Calculated properties

At the r²SCAN+rVV10 with HSE06 band edges level, Fm$\bar{3}$m KF(100)/Fm$\bar{3}$m CsF(100) shows a VBO (film − the substrate) of -0.429 eV and a CBO (film − the substrate) of 0.626 eV.
At the r²SCAN+rVV10 level, P42/nmc ZrO2(100) on R-3c TeO3(11-20), fit 2 shows a work of separation W$_{sep}$ of 1.86 J/m2, a shortest distance across the interface of 1.84 Å and an interface dipole barrier of -1.69 eV.
At the DFT-r2SCAN level, Ge1 O6 Si2 [C2, #5] shows a heat of formation of -2.59 eV atom⁻¹.
According to DFT-r2SCAN, Fe$_{11}$Co$_{7}$Al$_{2}$ intermetallic [P4/mmm, #123] has a misfit strain ε on the GaAs(001) substrate (optimal simple match with symmetry preserved) of 0.3 %.
According to r²SCAN+rVV10 with HSE06 band edges, Fm$\bar{3}$m Ar(100)/Fm$\bar{3}$m MnS(100) has a VBO (film − the substrate) of -5.90 eV and a CBO (film − the substrate) of 1.69 eV.
At the DFT-r2SCAN level, In2 Mg3 N2 S6 Zn3 [Pca2$_{1}$, #29] shows a magnetic moment per atom of 0.00 μ_B/atom.
According to HSE06+SOC, the junction between InAs and Ga$_{0.1875}$In$_{0.8125}$As, strained to In$_{0.81}$Al$_{0.19}$As (001) has a CBO (second layer − the first layer) of 0.0346 eV, a VBO (first layer − the second layer) of 0.0432 eV, a computed band gap of the first layer of 0.313 eV and a computed band gap of the second layer of 0.391 eV.
According to r²SCAN+rVV10, the thallium gallium oxide TlGaO$_{3}$ [C2/m, #12] has a cell volume per atom of 13.1 Å3/atom.
At the r²SCAN+rVV10 level, R$\bar{3}$m Al$_{4}$C$_{3}$(0001) grown on Cmce P(010) shows a work of separation W$_{sep}$ of 0.502 J/m2, a shortest distance across the interface of 2.68 Å and an interface dipole barrier of -0.215 eV.
At the r²SCAN+rVV10 level, P63mc AlN(10-10) on Pnma Ca2Sn(100) shows a work of separation W$_{sep}$ of 1.54 J/m2, a shortest distance across the interface of 2.41 Å and an interface dipole barrier of 0.700 eV.
According to DFT-r2SCAN, F1 N3 Ta2(011) surface [P$\bar{1}$, #2] has a γ$_{surf}$ of 1.18 J/m2.
According to r²SCAN+rVV10, P4/mmm MnPd(001) grown on Fm$\bar{3}$m CaS(100) (remark: this method failed a lab check: work of separation) has a work of separation W$_{sep}$ of 1.17 J/m2.
At the DFT-r2SCAN level, the tantalum nickel boride Ta$_{4}$Ni$_{3}$B$_{2}$ [P$\bar{6}$2m, #189] (remark: the magnetic order is undecided) shows a maximum on-site magnetic moment of 0.11 μB, a magnetic polarization J of 0.05 T, a magnitude of the spin polarization at the Fermi level of 7 % and an energy change from FM to the most stable non-FM ordering of 0.0 meV per magnetic atom.
According to DFT-r2SCAN, the titanium manganese oxide Ti$_{4}$Mn$_{2}$O [Fd$\bar{3}$m, #227] has a heat of formation of -0.92 eV atom⁻¹.
According to r²SCAN+rVV10 with HSE06 band edges, Fm$\bar{3}$m NaI(100)/F$\bar{4}$3m TmNiSb(100) (remark: 4f levels left out) has a VBO (film − the substrate) of -3.64 eV and a CBO (film − the substrate) of 0.445 eV.
According to r²SCAN+rVV10 with HSE06 band edges, P$\bar{3}$m1 PdTe$_{2}$(0001) on F$\bar{4}$3m ScPdSb(110) (remark: this method failed a lab check: a barrier's change between two metals on one substrate) has an n-type barrier height of 0.515 eV and a p-type barrier height of -0.115 eV.
According to DFT-r2SCAN, the (103) surface of BeZnGa4SnGeP8 [P-42m] has a γ$_{surf}$ of 1.06 J/m2.
According to r²SCAN+rVV10, Fm$\bar{3}$m TaC(100) grown on Fm$\bar{3}$m HfN(100) has a work of separation W$_{sep}$ of 3.95 J/m2, a shortest distance across the interface of 2.20 Å and a CPD of 1.47 eV.
According to r²SCAN+rVV10, P6$_{3}$/mmc Ti$_{3}$Al(10$\bar{1}$0) grown on P6$_{3}$/mmc BN(0001), coincidence cell 2 has a shortest distance across the interface of 2.25 Å and an interface dipole barrier of 0.667 eV.
According to r²SCAN+rVV10, Fm$\bar{3}$m LiI(111) grown on Fm$\bar{3}$m Li$_{2}$Se(111) has a work of separation W$_{sep}$ of 0.597 J/m2, a shortest distance across the interface of 2.49 Å and an interface dipole barrier of -0.138 eV.
At the r²SCAN+rVV10 with HSE06 band edges level, Fm$\bar{3}$m Ag(111) on I4$_{1}$/amd YPO$_{4}$(110) (remark: this method failed a lab check: a barrier's change between two metals on one substrate) shows an n-type barrier height of 3.27 eV and a p-type barrier height of 4.60 eV.
According to r²SCAN+rVV10, Fm$\bar{3}$m MgS(100) grown on R$\bar{3}$c Ga$_{2}$O$_{3}$(01$\bar{1}$2) has a work of separation W$_{sep}$ of 1.88 J/m2, a shortest distance across the interface of 2.04 Å and an interface dipole barrier of -0.512 eV.
At the r²SCAN+rVV10 level, the rock salt-structured NbN(110)–W(110) interface shows a work of separation W$_{sep}$ of 4.46 J/m2, a work of adhesion W$_{ad}$ (at most 2γ_metal) of 4.46 J/m2, a contact angle θ of 81.9 degrees and an interface spacing of 1.87 Å.
At the r²SCAN+rVV10 level, Fm$\bar{3}$m RbF(100) grown on Pm$\bar{3}$m BaSnO$_{3}$(100) shows a work of separation W$_{sep}$ of 1.82 J/m2, a shortest distance across the interface of 2.12 Å and an interface dipole barrier of -2.14 eV.